Computed values

According to r2SCAN, SrPtAl4 [Cmcm] has a mean Sr Bader volume of 17.9 Å3, a mean Pt Bader volume of 37.4 Å3 and a mean Al Bader volume of 15.9 Å3.
At the r2SCAN level, Sc4Pd5Pt [C2/m] shows an Im ε_inter at ħω = 3 eV of 9.4 and an Im ε_inter at ħω = 5 eV of 13.
At the r2SCAN level, AgZn [Cmcm] shows an average net Bader charge per Ag atom of -0.19 e and an average net Bader charge per Zn atom of 0.19 e.
At the r2SCAN+U level, Mg14NiO16Zn [Pmmm] shows a nearest-neighbour bond length d(Mg–O) of 2.08 angstrom, a nearest-neighbour bond length d(Ni–O) of 2.09 angstrom and a nearest-neighbour bond length d(Zn–O) of 2.10 angstrom.
At the r2SCAN level, Ga3PdRu2 [Cmmm] shows an average interband contribution to Im(ε) in the 800–2500 nm range of 17.
At the r2SCAN+U level, CrF5Mg [P21/c] shows a bulk modulus divided by modulus of rigidity of 1.35, a speed of longitudinal sound waves of 5.63 km s⁻¹, a S-wave velocity VS of 3.43 km s⁻¹, a vm of 3.79 km s⁻¹, a θD of 496 K and a minimum lattice thermal conductivity of 1.3 W m-1 K-1.
According to r2SCAN+rVV10, C17H13CuN3O6 [C2] has a formation energy from the elements of -0.25 eV atom⁻¹.
According to r2SCAN, TbNbO4 [C2/c] has a shear modulus μ of 63.3 GPa, a Young's modulus of elasticity of 167 GPa, a Poisson's ratio ν of 0.32, a density ρ of 7.04 g/cm^3, a bulk modulus of 149 GPa and an A^U of 0.81.
According to r2SCAN, Ti4RuCu [P4/mmm] has a real permittivity ε′ at 633 nm of 4.1 and an Im(ε) at 633 nm of 29.
At the r2SCAN level, Ga2HfPd [P4/mmm] shows a ρλ figure of merit along the worst transport axis of 12.2 ×10⁻¹⁶ Ω m².
According to r2SCAN, La10NiSi5 [Fmm2] has a n(La 5d) per atom summed over filled states of 2.2, a normalized first moment of the occupied La 5d projected density of states about EF of -1.57 eV, a n(La 4f) per atom summed over filled states of 0.1, a normalized first moment of the occupied La 4f projected density of states about EF of -1.27 eV, a n(Ni 3d) per atom summed over filled states of 8.8 and a normalized first moment of the occupied Ni 3d projected density of states about EF of -2.03 eV.
According to r2SCAN, CaS3U [Pnma] has a conduction-band effective mass along b of 2.9 m_0 and a me* along a of 6.9 m_0.